Calculated properties

Crystal, Symmetry, Case, Method, Remark, Result, measured
MnFe2Ni, I4/mmm, "(100) surface, 3.5 Å film", PBEsol, -, work function φ 4.27 eV, -
Mg2ScPd2, No. 164, "(0001)-oriented surface, 11.0 Å thick", PBEsol, -, surface energy σ 0.83 J/m², -
HfTiMnRh, -, "slab model of the (110) surface, film thickness ~9 Å", PBEsol, -, density of states within about 0.2 eV of the Fermi energy 0.857 states/eV per atom; spin polarization near the Fermi level -51.63 %; largest atomic spin magnetic moment 1.835 μ_B, -
Ge4Si11C, Cm, "neutral Si vacancy (site 3 of 11), 32-atom cell, from the pure elements", r²SCAN, doubtful: it includes the strain energy of another functional's geometry, defect formation enthalpy ΔH_f 1.92 eV, -
RbNaPtF6, P312, "neutral F interstitial, 27-atom cell, from the pure elements", PBEsol, -, defect formation enthalpy ΔH_f 0.02 eV, -
zinc-blende GaAs, F-43m, "Ru substituting for Ga, 1 in 16", rev-vdW-DF2, -, computed widest gap in the density of states around E_F 0.390 eV; computed electronic gap between occupied and empty levels 0.000 eV, "undoped GaAs (zincblende, F-43m): band gap 1.43 eV"
FeAlO4, No. 109, "(110)-oriented surface, 8.7 Å thick", PBEsol+DMFT, not the ground state, computed energy band gap 0.67 eV, -
Nb2Al3, Fdd2, -, r²SCAN, -, density of states within about 0.4 eV of the Fermi energy 0.519 states/eV per atom, -
MgRuO4, No. 13, "(001)-oriented surface, 10.1 Å thick", HSE03, -, E_vac − E_VBM 6.55 eV, -
Ge3Si3N8, P3, "neutral N vacancy (site 6 of 8), 28-atom cell", r²SCAN, -, computed widest gap in the density of states around E_F 2.664 eV; computed electronic gap between occupied and empty levels 0.000 eV, -
Ca2Pt3CuAl4, No. 115, "neutral Ca(Pt) defect (5-fold site), pure-element reservoirs, 30-atom supercell", r²SCAN+SOC, doubtful: it includes the strain energy of another functional's geometry, defect formation enthalpy ΔH_f 4.30 eV, -
CoPd3Ni3, R3m, -, EAM (force field), -, C44 45.46 GPa; ν_VRH 0.350; longitudinal sound velocity v_l (polycrystalline) 4.715 km/s; v_t (polycrystal) 2.266 km/s; Debye characteristic temperature from elastic data 323.3 K, -
RhCo2Ni2Al5, No. 123, "(101)-oriented surface, 11.2 Å thick", r²SCAN, doubtful, work function φ 4.25 eV, -
ScInAlN3, No. 15, "(010)-oriented surface, 9.3 Å thick", r²SCAN, -, nearest-neighbor distance averaged over all atoms 2.036 Å; film thickness t from the outermost nuclear positions 7.924 Å; shortest nearest-neighbor distance 1.951 Å, -
Mn2CoAl2B2, Cmmm, "(100) surface, 7.1 Å film", HSE06, -, total magnetic moment per atom 1.05 μ_B/atom, -
ordered Mg0.25Cd0.25Zn0.5O, No. 119, -, r²SCAN+D3(BJ), -, computed E_g^dir 2.792 eV, -
ZrTa2NbN4, No. 99, -, HSE06, -, density of states within about 0.4 eV of the Fermi energy 0.312 states/eV per atom, -
Sc12ZnIn3, No. 123, -, HSE06, -, density of states within about 0.4 eV of the Fermi energy 1.155 states/eV per atom, -
Ti2FeCoSb2, No. 160, "(11-20)-oriented surface, 4.1 Å thick", r²SCAN, doubtful, E_vac − E_CBM 3.97 eV, -
HfNb2AlC2, P63/mmc, -, PBEsol+DMFT, -, long-time d-shell moment in the paramagnet (maximum over sites) 0.033 μ_B; largest instantaneous d-shell magnetic moment 1.688 μ_B, -
Zr2Co2Cu, No. 127, "(100)-oriented surface, 13.2 Å thick", optB88-vdW, doubtful: it includes the strain energy of another functional's geometry, surface energy σ 2.24 J/m², -
Ba5AgZn4, P4/mmm, -, PBEsol, -, lowest ω_opt(Γ) (< 0 if imaginary) 27.68 1/cm, -
rhombohedral LaGaO3, No. 167, "Cd(Ga) defect, substituted fraction x = 1/6", r²SCAN, -, net spin magnetic moment per cell 1 μ_B; largest atomic spin magnetic moment 0.129 μ_B, -
Zr4TiNbN6, No. 156, "neutral Nb(Zr) defect (site 4 of 4), 48-atom simulation cell", BEEF-vdW, "doubtful: the cells may differ in a second way, such as a distortion that only some of them made, so their differences needn't come from the stated change", density of states within about 0.4 eV of the Fermi energy 0.374 states/eV per atom, -
Sc2Sn3Bi, No. 141, "Ge(Sn) defect (next to 2 Bi, 6 Sc and 4 Sn), substituted fraction x = 1/12", r²SCAN+rVV10+SOC, doubtful: it includes the strain energy of another functional's geometry, substitution energy 0.13 eV, -
CaPtH4, -, "slab model of the (001) surface, thickness t ≈ 10 Å (ordered-cell indices), Cl substitution at the outermost H sites", LDA, doubtful, work function φ 4.34 eV, -
ordered Ba4AgAs0.5P0.5, No. 12, -, AM05, doubtful: it includes the strain energy of another functional's geometry, E_f -0.42 eV atom⁻¹, -
TiRh3, No. 221, "Sb(Rh) defect, substituted fraction x = 1/24", PBEsol, -, density of states within about 0.4 eV of the Fermi energy 0.777 states/eV per atom, -
NbAu2, No. 191, "Pb(Au) defect, substituted fraction x = 1/18", r²SCAN, -, density of states within about 0.4 eV of the Fermi energy 0.570 states/eV per atom, -
ZrS, No. 129, "(100)-oriented surface, 8.9 Å thick", PET-OMAD-S (machine-learned potential), -, surface energy σ 1.38 J/m², -
ordered Ta0.625Nb0.375, No. 123, -, PET-OMAD-S (machine-learned potential), without LO-TO splitting, highest-frequency Γ mode without LO–TO splitting 192 1/cm, -
Ag2HgO4, I41/a, "neutral O vacancy, 28-atom cell", PBE0, -, computed widest gap in the density of states around E_F 1.274 eV; computed electronic gap between occupied and empty levels 1.274 eV, -